| Formula | System | Functional | Remark | Conductivity effective mass along a for the undoped host with rigid bands filled to the same electron concentration [m0] | Optical mass for E ∥ b in the rigid-band model of the undoped crystal at matched electron density [m0] | cc component of the optical mass tensor for undoped host bands rigidly filled to the same electron density [m0] |
|---|---|---|---|---|---|---|
| MgZnO2 (Pmc21) with Nb on 3.12% of the Zn sites (6.6×10²⁰ cm⁻³) | ordered alloy, periodic array of neutral dopants, at the undoped r2SCAN lattice, no spin-orbit coupling | r2SCAN meta-GGA | the same calculation in HSE06 missed its lab check | 0.429 | 0.448 | 0.439 |
| MgZnO2 (Pmc21) with 6.25% of the Zn sites occupied by Sb (1.3×10²¹ cm⁻³) | ordered alloy, periodic array of neutral dopants, at the undoped r2SCAN lattice, site symmetry m, no spin-orbit coupling | TASK on r²SCAN geometries | the same calculation in HSE06 missed its lab check; another form is close in energy, and other methods may prefer it; dopant states pin the Fermi level, so the carrier count is an estimate | 0.447 | 0.474 | 0.460 |